First-principles data

zinc-blende BeS in F-43m, Bi substituting for Be, 3.7% Bi / HSE06 (remark: doubtful) / net magnetic moment of the simulation cell (spin only): 0.250 μ_B / maximum local spin moment: 0.067 μ_B
monoclinic FeAsO$_4$, Co incorporated on the Fe sublattice, 1/8 substitution / PBEsol (remark: not the ground state) / net magnetic moment of the simulation cell (spin only): 39 μ_B / maximum local spin moment: 3.788 μ_B
wolframite-type InNbO$_4$, Ni incorporated on the In sublattice, 1/4 substitution / vdW-DF-cx / net magnetic moment of the simulation cell (spin only): 2.997 μ_B / maximum local spin moment: 1.821 μ_B
CsSn2Br5 in Fmmm, neutral Br vacancy (4-fold site), 32-atom cell / PBEsol+D3 (remark: doubtful) / net magnetic moment of the simulation cell (spin only): 0.322 μ_B / maximum local spin moment: 0.136 μ_B
Ba$_2$MnAs$_2$O$_8$ in P$\bar{1}$, #2, neutral O monovacancy (site 2 of 4), 26-site supercell / r²SCAN / net magnetic moment of the simulation cell (spin only): 10 μ_B / maximum local spin moment: 4.282 μ_B
CaGe$_2$O$_5$ in Pbam, #55, Ga incorporated on the Ge sublattice (5-fold site), 1/8 substitution / HSE06 / net magnetic moment of the simulation cell (spin only): 1 μ_B / maximum local spin moment: 0.460 μ_B
KAg$_2$FeV$_2$O$_8$ in P$\bar{3}$, #147, neutral antisite vanadium on the Ag sublattice, 42-site supercell / PBEsol (remark: not the ground state; doubtful: the moment doesn't fit the electron count, so bands are partly filled on this k-mesh) / net magnetic moment of the simulation cell (spin only): 14.42 μ_B / maximum local spin moment: 3.475 μ_B
K$_3$NO$_3$ in I4cm, #108, Sr incorporated on the K sublattice (6-fold site), 16.7% Sr-doped / LAK / net magnetic moment of the simulation cell (spin only): 1 μ_B / maximum local spin moment: 0.250 μ_B
ZnN$_2$O$_6$ in Pa$\bar{3}$, #205, Ge incorporated on the N sublattice, 1/8 substitution / PBEsol / net magnetic moment of the simulation cell (spin only): 0.999 μ_B / maximum local spin moment: 0.087 μ_B
orthorhombic BeSiN2 in Pna21, Re substituting for Si, 1 in 8 / PBEsol / net magnetic moment of the simulation cell (spin only): 1 μ_B
Ga$_4$Al$_2$P$_3$Sb$_3$ in Pm, #6, neutral Sb monovacancy (next to 1 Al and 3 Ga), 24-site supercell / PBEsol (remark: doubtful) / net magnetic moment of the simulation cell (spin only): 0.341 μ_B / maximum local spin moment: 0.038 μ_B
O1-NiO$_2$, Co incorporated on the Ni sublattice, 1/18 substitution / rVV10 / net magnetic moment of the simulation cell (spin only): 1 μ_B / maximum local spin moment: 0.654 μ_B
α-TeO2 in P41212, Fe substituting for Te, 1 in 16 / r²SCAN / net magnetic moment of the simulation cell (spin only): 4 μ_B / maximum local spin moment: 3.046 μ_B
InAl$_2$BN$_4$ in P$\bar{4}$2m, #111, Ti incorporated on the In sublattice, 1/8 substitution / optPBE-vdW / net magnetic moment of the simulation cell (spin only): 0.902 μ_B / maximum local spin moment: 0.070 μ_B
MgCd$_3$S$_3$Se in Cm, #8, neutral Cd monovacancy (next to 2 S and 2 Se), 48-site supercell / AM05 (remark: doubtful: the moment doesn't fit the electron count, so bands are partly filled on this k-mesh) / net magnetic moment of the simulation cell (spin only): 0.752 μ_B / maximum local spin moment: 0.100 μ_B
CrVO4-type AlPO$_4$, Sn incorporated on the P sublattice, 1/8 substitution / r²SCAN / net magnetic moment of the simulation cell (spin only): 1 μ_B / maximum local spin moment: 0.314 μ_B
Al$_4$P$_3$As in Pmm2, #25, neutral As monovacancy, 32-site supercell / r2SCAN+D4 / net magnetic moment of the simulation cell (spin only): 1 μ_B / maximum local spin moment: 0.077 μ_B
K$_2$HTiF$_7$ in P2$_1$/m, #11, S incorporated on the F sublattice (site 2 of 5), 1/28 substitution / PBEsol / net magnetic moment of the simulation cell (spin only): 1 μ_B
Ga$_3$Al$_5$N$_7$P in P3m1, #156, Er incorporated on the Al sublattice (site 2 of 5), 1/15 substitution / r²SCAN / net magnetic moment of the simulation cell (spin only): 2.92 μ_B / maximum local spin moment: 2.788 μ_B
NbVO$_5$ in Pnma, #62, H incorporated on the O sublattice (site 3 of 4), 1/20 substitution / r2SCAN+rVV10 (remark: doubtful: the moment doesn't fit the electron count, so bands are partly filled on this k-mesh) / net magnetic moment of the simulation cell (spin only): 0.833 μ_B / maximum local spin moment: 0.173 μ_B
RuPb3O6 in Cmc21, neutral H interstitial, 40-atom cell / rVV10 / net magnetic moment of the simulation cell (spin only): 7 μ_B / maximum local spin moment: 0.825 μ_B
zircon-type HfSiO$_4$, Na incorporated on the Hf sublattice, 25% Na-doped / TASK / net magnetic moment of the simulation cell (spin only): 3 μ_B / maximum local spin moment: 0.475 μ_B
GaP, Cu incorporated on the Ga sublattice, 1/27 substitution / LDA (remark: doubtful) / net magnetic moment of the simulation cell (spin only): 0.383 μ_B / maximum local spin moment: 0.059 μ_B
K$_2$FeGeTe$_4$ in I$\bar{4}$2m, #121, Cu incorporated on the Fe sublattice, 1/4 substitution / r2SCAN+rVV10 / net magnetic moment of the simulation cell (spin only): 13 μ_B / maximum local spin moment: 3.573 μ_B
Ba3SrTa2O9 in P63/m, neutral Sr-on-Ta antisite, 30-atom cell / PBEsol / net magnetic moment of the simulation cell (spin only): 3 μ_B / maximum local spin moment: 0.536 μ_B
CuMnVO$_4$ in Cmcm, #63, Hf incorporated on the vanadium sublattice, 1/4 substitution / PBEsol (remark: not the ground state) / net magnetic moment of the simulation cell (spin only): 19 μ_B / maximum local spin moment: 3.621 μ_B
ferroelectric LiNbO3 in R3c, Fe substituting for Li, 1 in 8 / r²SCAN / net magnetic moment of the simulation cell (spin only): 3 μ_B / maximum local spin moment: 3.536 μ_B
InMoO$_4$F in C2/m, #12, vanadium incorporated on the Mo sublattice, 1/4 substitution / r²SCAN / net magnetic moment of the simulation cell (spin only): 1 μ_B / maximum local spin moment: 0.483 μ_B
CaV$_2$O$_5$ in Pmmn, #59, In incorporated on the vanadium sublattice, 1/8 substitution / PBEsol (remark: not the ground state) / net magnetic moment of the simulation cell (spin only): 6 μ_B / maximum local spin moment: 0.708 μ_B
In$_2$Al$_4$As$_5$Sb in P3m1, #156, Sn incorporated on the Al sublattice (site 2 of 4), 1/16 substitution / vdW-DF-cx (remark: doubtful: the moment doesn't fit the electron count, so bands are partly filled on this k-mesh) / net magnetic moment of the simulation cell (spin only): 0.556 μ_B / maximum local spin moment: 0.104 μ_B
Cd3ZnSn2O8 in Imm2, Ga substituting for Sn, 1 in 4 / r²SCAN / net magnetic moment of the simulation cell (spin only): 1 μ_B / maximum local spin moment: 0.177 μ_B
D019 Ni$_3$In, Ta incorporated on the In sublattice, 1/6 substitution / r²SCAN (remark: doubtful) / net magnetic moment of the simulation cell (spin only): 1.869 μ_B